Calculated properties

Ba$_3$Sc$_4$O$_9$ (R$\bar{3}$), (01$\bar{1}$2)-oriented surface, outermost layer a half layer of BaO, subsurface O by r2SCAN -> tensile surface stress averaged over directions 1.2 N/m
Sr3GaRhO6 (R-3c), (01-12) surface, ending in half a plane of SrGa over O by r2SCAN -> tensile surface stress averaged over directions 0.2 N/m
YTiGe (I4/mmm), (101)-oriented surface, outermost layer a half layer of Ti, subsurface Y by r2SCAN -> tensile surface stress averaged over directions 1.2 N/m
Heusler HoPd₂Sn, (100) face, terminated by half a layer of Pd, with HoSn beneath by r2SCAN -> tensile surface stress averaged over directions 0.8 N/m
Zr$_5$Pb$_3$Sb (P6$_3$/mcm), (10$\bar{1}$0)-oriented surface, outermost layer Pb, subsurface Zr by r2SCAN -> tensile surface stress averaged over directions 2.0 N/m
IrO$_3$ (R$\bar{3}$c), (11$\bar{2}$0)-oriented surface, outermost layer 3 O, subsurface 2 Ir by r2SCAN -> tensile surface stress averaged over directions -1.7 N/m
L21 Pd$_2$TiAl, (110)-oriented surface, outermost layer Pd$_2$TiAl, subsurface Pd$_2$TiAl by r2SCAN -> tensile surface stress averaged over directions 2.8 N/m
CaRu$_2$Ge$_2$ (I4/mmm), (101)-oriented surface, outermost layer Ge, subsurface Ru by r2SCAN -> tensile surface stress averaged over directions 0.1 N/m
SrNi$_2$B$_2$ (Cmcm), (001)-oriented surface, outermost layer a half layer of Sr, subsurface B by r2SCAN -> tensile surface stress averaged over directions 1.0 N/m
Mg$_2$Rh$_3$Zn (Cmmm), (110)-oriented surface, outermost layer a half layer of Rh, subsurface Mg, Rh and Zn by r2SCAN -> tensile surface stress averaged over directions 1.5 N/m
Mo$_3$NiB$_3$ (Cmcm), (130)-oriented surface, outermost layer 2 B, subsurface Mo$_2$B by r2SCAN -> tensile surface stress averaged over directions 3.8 N/m
Ba$_4$P$_2$O (Cmce), (110)-oriented surface, outermost layer Ba, subsurface Ba and P by r2SCAN+rVV10 -> tensile surface stress averaged over directions 0.5 N/m
WMnB (Pnma), (100)-oriented surface, outermost layer B, subsurface Mn by r2SCAN -> tensile surface stress averaged over directions 4.0 N/m
Y$_2$IrSi$_2$ (C2/m), (20$\bar{1}$)-oriented surface, outermost layer Y, subsurface YSi by r2SCAN -> tensile surface stress averaged over directions 1.8 N/m
cubic SrVO$_3$ (Pm$\bar{3}$m), (110)-oriented surface, outermost layer a half layer of O, subsurface SrVO by r2SCAN -> tensile surface stress averaged over directions -0.4 N/m
Y6In2N (Fm-3m), (110) surface, ending in half a plane of Y over half a plane of Y and Y2In2N by r2SCAN -> tensile surface stress averaged over directions 1.6 N/m
YbNi5 (P6/mmm), (10-11) surface, ending in half a plane of Ni over Ni and YbNi2 by r2SCAN -> tensile surface stress averaged over directions 0.9 N/m
UPb (I4$_1$/amd), (112)-oriented surface, outermost layer UPb, subsurface UPb by r2SCAN -> tensile surface stress averaged over directions 0.2 N/m
SrSn$_3$ (R$\bar{3}$m), (0001)-oriented surface, outermost layer Sr, subsurface 3 Sn by r2SCAN -> tensile surface stress averaged over directions 0.5 N/m
Sr$_3$Rh$_8$B$_6$ (Fmmm), (111)-oriented surface, outermost layer a half layer of Sr, subsurface Rh by r2SCAN -> tensile surface stress averaged over directions 1.6 N/m
FeB-type ZrSi, (100)-oriented surface, outermost layer Zr, subsurface Si by r2SCAN -> tensile surface stress averaged over directions 0.3 N/m
CdIn4Sb4Se (R3m), (11-20) surface, ending in CdIn4Sb4Se over CdIn4Sb4Se by r2SCAN+rVV10 -> tensile surface stress averaged over directions 0.4 N/m
Mn$_3$Pt (I4/mmm), (112)-oriented surface, outermost layer Mn$_3$Pt, subsurface Mn$_3$Pt by r2SCAN -> tensile surface stress averaged over directions 1.2 N/m
NaNbN2 (R-3m), (10-11) surface, ending in half a plane of Na over N by r2SCAN -> tensile surface stress averaged over directions -1.2 N/m
Ge2MoO6 (C2/c), (100) surface, ending in half a plane of O over Ge, half a plane of O and O by r2SCAN+U -> tensile surface stress averaged over directions 0.7 N/m